Task: estimate the TASK result for a Si dangling bond (backed by three Si, a centre of the Pb family) with B in place of the Si near the interface of SiO2 on Si0.75Ge0.25(110) strained to Si (0.8 Å into the Si0.75Ge0.25 from interface 2) (remark: one site in one model; the same calculation in HSE06 missed its lab check).
Answer: transition level above valence band of Si0.75Ge0.25 (0/-1) 0.75 eV